| Compound | Symmetry | System | Theory | Remark | Result |
|---|---|---|---|---|---|
| GaCd2NaSe4 | I-42m | - | hybrid DFT (HSE06) | - | calculated energy gap 2.01 eV |
| Se4I4Br3Cl | P1 | - | rVV10 | - | formation energy -0.33 eV/atom |
| ordered Mg0.4Zn0.6S0.2Te0.8 | R3m | - | DFT-PBEsol | - | stiffness matrix element C13 29.70 GPa; stiffness matrix element C33 88.22 GPa; stiffness matrix element C44 13.07 GPa; Poisson's ratio (Hill) 0.336; polycrystalline longitudinal elastic wave velocity vl 3.821 km s⁻¹; vt (polycrystal) 1.900 km s⁻¹ |
| Cd6S5Se | C222 | - | Stillinger-Weber (force field) | - | bulk modulus B0 60 GPa |
| ordered Mg0.5Zn0.5RhN | P4/mmm | - | SG4 | - | formation energy -0.01 eV/atom |
| FrBrCl | C2/m | - | PET-MAD-S 1.6+D3(BJ) (machine-learned potential) | - | V/N 39.5 Å³ per atom |
| Pb3Ge5 | Pmm2 | - | optB88-vdW | - | formation energy 0.18 eV/atom |
| BiYLa | P4/nmm | - | r2SCAN+SOC | - | V/N 32.7 Å³ per atom |
| In5N4Sb | I-4 | - | PET-OMat-S (machine-learned potential) | - | V/N 19.0 Å³ per atom |
| titanium tetrafluoride | Fdd2 | - | DFT (r2SCAN) | - | V/N 12.6 Å³ per atom |
| Rh5Ti | Cmmm | - | hybrid DFT (HSE06) | - | electronic density of states near the Fermi level (within about 0.2 eV) 0.660 states/eV per atom; Voigt–Reuss–Hill shear modulus 148.1 GPa; E_VRH 375.2 GPa; Poisson's ratio (Hill) 0.267; polycrystalline longitudinal elastic wave velocity vl 6.401 km s⁻¹; vt (polycrystal) 3.611 km s⁻¹ |
| ordered CdSnP1.5Sb0.5 | C2 | - | r2SCAN0 | - | calculated Eg^dir 1.540 eV |
| Sc2GaAlN4 | P4/mmm | - | DFT-PBEsol | - | formation energy -1.30 eV/atom |
| ordered In0.25Al0.75N | R3m | +2.4% biaxial strain in the (0001) plane | DFT-PBEsol | - | calculated Eg^dir 1.347 eV |
| LiRuPdIn | F-43m | - | DFT (r2SCAN) | - | V/N 15.1 Å³ per atom |
| Ba4SeTe3 | Pmmm | - | DFT-PBEsol | without LO-TO splitting | top zone-centre optical mode 121 cm⁻¹ |
| lithium hydrogen selenide | R3m | - | RPA@r2SCAN | doubtful: it includes the strain energy of another functional's geometry | formation energy -0.66 eV/atom |
| InFe2Re | Fm-3m | - | SevenNet-0 (machine-learned potential) | without LO-TO splitting | top zone-centre optical mode 187 cm⁻¹ |
| CuSnBi | F-43m | at 3 GPa | PET-OMAD-S (machine-learned potential) | without LO-TO splitting | top zone-centre optical mode 122 cm⁻¹ |
| Mn8Co | I4/mmm | - | DFT (r2SCAN) | not the ground state; doubtful | formation energy 0.50 eV/atom |
| RhPdMnHf | F-43m | - | PET-OMat-S (machine-learned potential) | - | formation energy -0.55 eV/atom |
| KNa2PO3S | Cm | - | DFT (r2SCAN) | - | V/N 16.4 Å³ per atom |
| Sr2AuAs | R3m | - | DFT (LDA) | - | lowest q = 0 optical phonon frequency ν_opt (minus sign if imaginary) 64.97 cm⁻¹ |
| ordered MnIn0.5Ga0.5 | P4/mmm | - | DFT (LDA) | - | electronic density of states near the Fermi level (within about 0.2 eV) 0.621 states/eV per atom; average vF 3.448 10⁵ m/s; DOS spin polarization near EF -22.16 %; highest spin magnetic moment among all atomic sites 2.744 μB |
| ordered ZnSe0.75Te0.25 | Pmm2 | +5.4% shear strain between [100] and [001] | SOGGA11-X | - | calculated energy gap 3.85 eV |
| In6PAs3Sb2 | P3m1 | - | DFT-PBEsol | doubtful; metallic, and in good metals electrons carry most of the heat; the lattice part leaves out scattering by electrons, so may be too high | c-axis lattice thermal conductivity at room temperature 6.672 W/m-K |
| InSbTeSSe | Pm | - | HSE06+D3(BJ) | - | V/N 28.1 Å³ per atom |
| NaBrF2 | P63/mmc | at 8 GPa | DFT-PBEsol | - | lowest q = 0 optical phonon frequency ν_opt (minus sign if imaginary) -76.06 cm⁻¹ |
| SnSe | P3m1 | - | rVV10 | doubtful: it relaxed to a cell whose proportions differ from the given one's by over 8% | lowest q = 0 optical phonon frequency ν_opt (minus sign if imaginary) 128.6 cm⁻¹ |
| Zn6Te5S | Cm | +1% biaxial strain in the (001) plane | r2SCAN+D3(BJ) | - | strain-induced change in total energy 1.736 meV atom⁻¹; mean in-plane stress (negative in compression) 1.022 GPa |
| PbB2ZrS3O3 | P1 | - | DFT-PBEsol | - | Voigt–Reuss–Hill shear modulus 24.55 GPa; E_VRH 61.34 GPa; highest Γ-point phonon frequency of the simulation cell 1248 cm⁻¹; E_mix (ref. PbB2ZrO6 and PbB2ZrS6, both R-3) -13.15 meV atom⁻¹; Poisson's ratio (Hill) 0.249; polycrystalline longitudinal elastic wave velocity vl 4.003 km s⁻¹ |
| TiAg2 | P4/nmm | - | DFT-PBEsol | without LO-TO splitting | top zone-centre optical mode 297 cm⁻¹ |